Simulation summary

Li2CaMgBr4Cl2 (P1, triclinic)
functional: DFT (LDA)
calculated band gap: 4.30 eV

ordered Cd0.25Hg0.75Te (I-42m, tetragonal), in the unit cell of MgHg3Te4
functional: DFT-r2SCAN
calculated band gap: 0.00 eV